First-principles data

## a free-standing (0001) film of 7 cation layers cut from wurtzite (P63mc) GaN, bare
r2SCAN+rVV10 results
remark: not checked against measurements; unsure, as the film's gap is nearly or fully closed in r2SCAN+rVV10
vacuum level on the side the polarization points toward minus that on the opposite side: -2.24 eV

## gas-phase dissociation 4-MeOC6H4NH2 → C6H6NO (SMILES Nc1ccc([O])cc1) + CH3, parent molecule: 4-methoxyaniline
B2GP-PLYP-D3(BJ)//ωB97X-D3(BJ) results
remark: not checked against measurements; spin-contaminated
D_0: 2.47 eV

## strontium titanate (SrTiO3) [Pm-3m], cubic perovskite structure, in tension along [110], other stresses relaxed
GGA-PBEsol results
remark: in r2SCAN the structure is unstable, or nearly so, even before it's strained
tensile stress (true) at 1% extension: 2.84 GPa
tensile stress (true) at 2.5% extension: 6.89 GPa
tensile stress (true) at 5% extension: 13.2 GPa
tensile stress (true) at 7.5% extension: 19.0 GPa
tensile stress (true) at 10% extension: 24.3 GPa
tensile stress (true) at 12.5% extension: 29.1 GPa

## gaseous n-Si4H10, name: tetrasilane
PBE0-D3(BJ)//ωB97X-D3(BJ) results
vertical ionization potential: 9.57 eV
adiabatic ionisation potential (AIP): 8.64 eV